First-principles data

HSE06+D3(BJ) run on Hf4NbS10 in C2/m, sheet, 2 layers finished: work function = 5.48 eV
DFT-PBEsol run on Pb3SnS4 in C2/m, (010) surface, 10.4 Å film (remark: doubtful) finished: work function = 4.10 eV